[r²SCAN+D3(BJ)] t-Se, under uniaxial strain of -1.5% in the [112̄0] direction: strain energy per atom = 0.270 meV per atom, σ (uniaxial, tension positive) = -0.179 GPa
[MACE-MPA-0 (machine-learned potential)] orthorhombic Ti₃CN₂ [Immm], -2.4% (010) biaxial strain: strain energy per atom = 25.26 meV per atom, mean in-plane stress σ∥ (positive = tensile) = -18.54 GPa
[rigid-ion Morse (force field)] tetragonal ordered BaZr₀.₅Ti₀.₅O₃ [P4/mmm], -1% (001) biaxial strain: strain energy per atom = 3.011 meV per atom, mean in-plane stress σ∥ (positive = tensile) = -3.575 GPa
[r²SCAN+D3(BJ)] tetragonal ordered Ga₀.₇₅Al₀.₂₅As [P4̄m2], -1% (001) biaxial strain: strain energy per atom = 1.781 meV per atom, mean in-plane stress σ∥ (positive = tensile) = -1.293 GPa
[PET-OMat-S (machine-learned potential)] tetragonal Ni₃Pt₃Fe₂ [P4mm], -1% (001) biaxial strain: strain energy per atom = 2.078 meV per atom, mean in-plane stress σ∥ (positive = tensile) = -2.526 GPa
[PBE+D3] β-Si₃N₄ [P6₃/m], ε_biax = +1.6% in the (0001) plane, all other strains zero: strain energy per atom = 9.597 meV per atom, mean in-plane stress σ∥ (positive = tensile) = 8.844 GPa
[MACE-MPA-0 (machine-learned potential)] orthorhombic MgHg₂STe₂ [Imm2], uniaxial [100] strain of +2%, laterally clamped: strain energy per atom = 2.719 meV per atom, σ (uniaxial, tension positive) = 1.324 GPa
[PBEsol] orthorhombic ordered W₀.₂₅Mo₀.₇₅ [Cmmm], under uniaxial strain of -4.5% in the [010] direction (remark: doubtful): strain energy per atom = 32.08 meV per atom